Q: What does r2SCAN ΔSCF on r2SCAN+rVV10 geometries give for a C atom (in a molecule with no bond to the surface; bonded to 3 H and O; one of 2 alike) of intact adsorbed SiMe2(OMe)2 on OH-terminated α-cristobalite SiO2(101) bearing 4.9 single Si–OH groups per square nanometer (coverage 0.61 per nm²) (remark: not checked against measurements)?
A: The core-level C 1s binding-energy shift (relative to C bonded to 3 H and O in gaseous SiMe2(OMe)2) is -0.06 eV, the initial-state part of the C 1s shift (relative to C bonded to 3 H and O in gaseous SiMe2(OMe)2) is 0.75 eV and the final-state (screening) part of the C 1s shift (relative to C bonded to 3 H and O in gaseous SiMe2(OMe)2) is -0.81 eV.

Task: estimate the r2SCAN ΔSCF on HSE06 geometries result for an N atom (bonded to 4 Ga at 1.86 to 2.01 Å; 3.2 Å from the defect's centre; 6.0 Å into the GaN from the interface at the N face (000-1) of GaN) at an N vacancy (charge +3; 6.0 Å into the GaN from the interface at the N face (000-1) of GaN) in a stack of Si3N4/GaN system (polar GaN orientations) (remark: atoms' shifts narrowly missed their lab check; one small model of the interface; a final state kept from drawing electrons into an empty level).
Answer: N 1s binding energy minus its average over interior sites of the GaN without the defect 1.14 eV

Q: What does DD-r2SCAN give for a Zr–Y defect pair (ZrAl–YAl) in w-AlN (in its lowest form at each charge) (remark: not checked against measurements)?
A: The V_rel (q = +1, E_F = VBM) is 20.8 Å^3, the relaxation volume for q = +1, E_F at the CBM is 27.9 Å^3, the change in formation energy per unit tensile biaxial strain in the (001) plane for charge state +1 with the Fermi level at the valence band maximum is -451 meV/%, the strain sensitivity of the defect formation energy under [100] uniaxial tensile stress, signed minimum over orientations (q = +1, Fermi level at VBM) is -164 meV/% and the max ∂E_form/∂ε for [100] uniaxial stress, tension positive, maximum taken over orientations, charge state q = +1, ε_F = VBM is -159 meV/%.

Q: What does DD-r2SCAN give for Au substituting for Sn (AuSn) in rutile SnO2 (P4_2/mnm) (net spin 1 μB at charge 0 and 2 μB at charge -1) (remark: the spin is unsure; such values missed their lab check)?
A: The ΔE_rel at q = 0, initial geometry q = -1 is 1.07 eV, the Huang–Rhys factor S for relaxation in charge state 0 from the geometry of charge state -1 is 19, the effective vibrational energy ħΩ of the charge 0 state along the 0/-1 configuration coordinate is 50 meV, the ΔE_rel at q = -1, initial geometry q = 0 is 1.19 eV, the Huang–Rhys factor S for relaxation in charge state -1 from the geometry of charge state 0 is 23 and the effective vibrational energy ħΩ of the charge -1 state along the 0/-1 configuration coordinate is 47 meV.

Task: estimate the PBEsol on HSE06 geometries result for a H–C defect pair (H(i)–C(N)) in cubic BN (F-43m) (charge -1, spin 1/2, about Cs symmetry, nucleus: N with 1 H at 1.04 Å and 3 B at 1.53 Å, 2.38 Å from the atom with the most spin) (remark: this charge is never the stable one; the sign means little, as η is near 1).
Answer: e²Qq/h (¹⁴N) 0.40 MHz

Task: estimate the r2SCAN+rVV10//rev-vdW-DF2 result for the reaction AlH3(N(CH3)3)* → AlH3* + N(CH3)3* on Al/Sc-terminated Al3Sc(111) precovered with 2.5 (MeCp) per nm² (2.03 nm² cell) (remark: the same calculation in rev-vdW-DF2 missed its lab check on clean surfaces' barriers; the surface itself rearranges; the layer rearranges into a higher form than its reference, and a lower one may exist; may include a further rebuilding of the surface).
Answer: E_a,app (from the gas-phase reactant) -0.36 eV

Task: estimate the ωB97M-V/C-PCM//B3LYP-D4 result for Si-H bond oxidation by CH3CO3H with HF in aqueous solution, SiH2(GeH3)-H cluster model of SiGe (3 further explicit waters, etchant at 1 mol/L, its parts already together, multistep oxidation) (remark: this method missed its lab check; no saddle was found, so a constrained structure stands in for it; in ωB97M-V/SMD it lies below a neighboring minimum, so is no barrier from that side).
Answer: free energy of TS1 (Si–O formation with H transfer) relative to the isolated reactants at 25 °C 103.8 kJ/mol

Q: What does HSE06 give for an In atom (bonded to 4 O at 2.06 to 2.17 Å; 2.6 Å from the defect's centre; 3.0 Å into the amorphous In2O3 from the interface) at an O vacancy with 2 N in place of 2 O beside it (charge +2; 0.6 Å into the amorphous In2O3 from the interface) in a stack of all-amorphous HfO2-on-In2O3 stack (remark: one small model of the interface; includes a wider rearrangement of the stack)?
A: The ground-state IAO charge of In is 1.21 e.

Task: estimate the PBEsol result for the band of the O-H stretch of OH bonded to Hf (one mode per cell) at the reacting site before the step O-H* + TiCl4 → O-TiCl3* + HCl on hydroxylated monoclinic HfO2(-111), with 2.3 terminal OH and 2.3 bridging OH per nm² (1.3 nm² cell) (remark: such values missed their lab check in r2SCAN+rVV10).
Answer: vibrational frequency in the harmonic approximation 3704 cm⁻¹

Task: estimate the optB88-vdW//rev-vdW-DF2 result for the reaction SiH3Cl* → SiH2Cl* + H* on Ni-terminated δ-Ni2Si(100) (axes b < a < c) precovered with 5.7 CO per nm² (1.05 nm² cell) (remark: the same calculation in rev-vdW-DF2 missed its lab check on clean surfaces' barriers; the layer rearranges into a higher form than its reference, and a lower one may exist; it may split as it lands).
Answer: forward barrier E_a,fwd, referenced to the adsorbed reactant 0.05 eV

Task: estimate the PBEsol result for a N interstitial defect (N(i)) in bromellite (BeO) (in the lowest form on its migration path) (remark: not checked against measurements).
Answer: V_rel (q = -1, E_F = VBM) 14.5 Å^3 and relaxation volume for q = -1, E_F at the CBM 6.8 Å^3

Q: What does rev-vdW-DF2//r2SCAN+rVV10 give for the reaction PH2C(CH3)3(g) → PH2* + C(CH3)3* (dissociative adsorption) at neighbouring atoms of two dimers in one row (bare Si and bare Si) on otherwise hydrogen-terminated Si(001) 2x1 surface (2.36 nm² cell) (remark: not checked against measurements)?
A: The energy of adsorption before reaction, with negative values for bound states is -1.61 eV and the ΔE_rxn from the separated reactants to the product is -2.74 eV.

Task: estimate the r²SCAN result for an O atom (bonded to 4 In; 3.98 Å from the defect) (the lower in coupling of 2 such) at interstitial H (charge +1; as a hydroxyl; nearest metals In at 2.6 Å, In at 2.6 Å, In at 2.6 Å, In at 2.8 Å and In at 3.2 Å) in amorphous In-Ga oxide (In:Ga = 3:1) (remark: such values missed their lab check; a learned potential made the glass; includes a lasting rearrangement of the glass).
Answer: ¹⁷O quadrupole coupling C_Q (eQV_zz/h) -2.35 MHz and η (EFG) 0.20

Task: estimate the HSE06 ΔSCF on r2SCAN+rVV10 geometries result for an N atom (bonded to 2 C and W, and to Si of the surface; one of 2 alike) of intact adsorbed W(NtBu)2(NMe2)2 on bare β-Si3N4(0001) (coverage 0.67 per nm²) (remark: not checked against measurements; the surface is metastable, as it has a lower form; partly dissociated, with a bond stretched by over 18%).
Answer: ΔE_B(N 1s) w.r.t. N bonded to 2 C and W in gas-phase W(NtBu)2(NMe2)2 1.49 eV

Q: What does r²SCAN give for a Ga atom (bonded to 4 O; 3.88 Å from the defect) at interstitial H (charge -1; as H on metal; nearest metals Zn at 1.6 Å, Ga at 1.7 Å, Ga at 3.0 Å, Ga at 3.1 Å and Ga at 3.6 Å) in amorphous Ga-Zn oxide (Ga:Zn = 5:1) (remark: not checked against measurements; a learned potential made the glass; usually not the lowest form at this charge; without the cell's charged background, about 0.2 eV higher per unit of positive charge; with the core hole its sign may differ)?
A: The initial-state Ga 1s core-level shift (CLS) from the mean Ga binding energy in the defect-free film is -0.04 eV and the initial-state contribution to the Ga 1s binding energy shift, referenced to the same atom with no defect present is 0.06 eV.

Task: estimate the ωB97M-V/C-PCM//B3LYP-D4 result for OH⁻-mediated Si–N bond breaking with N(CH3)4⁺ participation in the SiCN model compound Si(CH3)2(NH2)-NHSiH3 in water (3 further explicit waters, etchant at 1 mol/L, its parts already together, associative path) (remark: this method missed its lab check; the change with temperature is unreliable; ωB97M-V's Si-N barriers are far below those from measured etch rates).
Answer: log10 k (Eyring, per bond, k in s⁻¹, 80 °C, 1 M preassociated etchant) -1.6

Q: What does r²SCAN give for AlAs:Te (F-43m, N_Te = 3.4×10²⁰ cm⁻³, 1.56% of As sites) (periodic array of neutral dopants, at the undoped r2SCAN lattice, no spin-orbit coupling) (remark: the same calculation in HSE06 missed its lab check)?
A: The E_F − E_V is 2.013 eV, the optical effective mass of the conduction electrons is 0.376 m₀ and the bare plasma energy is 1.12 eV.

Task: estimate the HSE06 on r2SCAN geometries result for an O atom (bonded to 1 Ga and 3 Zn; 3.96 Å from the defect) at interstitial H (charge -1; as a hydroxyl; nearest metals Zn at 2.5 Å, Zn at 2.5 Å, Zn at 3.3 Å, Zn at 3.4 Å and Zn at 3.6 Å) in amorphous Ga-Zn oxide (Ga:Zn = 1:5) (remark: such values missed their lab check; a learned potential made the glass; it may ionize in a larger cell; metals trap two of the electrons, and in HSE06 such forms are almost never as stable as charge +1).
Answer: ¹⁷O quadrupole coupling C_Q (eQV_zz/h) 2.91 MHz

Q: What does rev-vdW-DF2 give for an ordered monolayer of the sulfonic acid C10H5F17O3S (R-SO3H → RSO3* + H*, R = 1H,1H,2H,2H-perfluorodecyl, H* on a surface anion) on pristine anatase TiO2(101) (2.58 molecules per nm², 1 per cell) (remark: this kind of calculation missed its lab check; such changes were mostly too negative)?
A: The ΔWF upon coating (vacuum-level offset, band bending not included) is 0.06 eV.

Task: estimate the r2SCAN+rVV10//rev-vdW-DF2 result for the reaction Cu(hfac)2* → Cu(CF3C(O)CC(CF3)O)(hfac)* + H* on Al-terminated θ-CuAl2(001) precovered with 1.6 CH3CH(CH2)CH3 per nm² (1.83 nm² cell, hfac: hexafluoroacetylacetonate) (remark: the same calculation in rev-vdW-DF2 missed its lab check on clean surfaces' barriers; the layer has a lower arrangement that the search missed; the surface itself rearranges; the layer rearranges into a lower form than its reference).
Answer: E_a,app (from the gas-phase reactant) -4.00 eV and difference in gas-referenced transition-state energy between the covered and clean surfaces (covered − clean) -0.09 eV

Task: estimate the RPBE//rev-vdW-DF2 result for atomic O adsorbed on Ir(211) precovered with 5.5 O per nm² (1.82 nm² cell) (remark: the same calculation in rev-vdW-DF2 missed its lab check on clean surfaces; the search may have missed a lower arrangement of the layer).
Answer: formation energy relative to H2O(g) and H2(g) 1.11 eV

Task: estimate the HSE06 on r2SCAN geometries result for an O atom (bonded to 1 In and 2 Ga; 2.76 Å from the defect) at an O vacancy (charge 0; the missing O was bonded to 3 Ga; nearest metals Ga at 1.6 Å, Ga at 2.5 Å, Zn at 2.6 Å, Ga at 2.6 Å and Ga at 3.3 Å) in amorphous phase of In-Ga-Zn-O with 1:3:2 cation stoichiometry (remark: such values missed their lab check; a learned potential made the glass).
Answer: ¹⁷O quadrupole coupling C_Q (eQV_zz/h) 4.82 MHz

Task: estimate the rev-vdW-DF2//r2SCAN+rVV10 result for the reaction Al(CF3COO)3* → Al vacancy + Al(CF3COO)3(g) at a top Al atom (originally bonded to 3 F and 3 O) on fluorinated α-phase Al2O3(0001) with 10.2 F per square nanometre (in a rebuilt form of the surface, 1.37 nm² cell) (remark: not checked against measurements; a state may be metastable; the surface has many rebuilt forms, and lower ones may exist).
Answer: E_des(etch product) 4.99 eV

Q: What does HSE06 on r2SCAN geometries give for an O atom (bonded to 3 Ga; 2.23 Å from the defect) at interstitial H (charge -1; as H on metal; nearest metals Ga at 1.5 Å, Ga at 2.6 Å, Ga at 2.6 Å, Ga at 2.7 Å and Ga at 3.4 Å) in amorphous Ga2O3 (remark: such values missed their lab check; a learned potential made the glass; usually not the lowest form at this charge)?
A: The ¹⁷O quadrupole coupling C_Q (eQV_zz/h) is 5.06 MHz.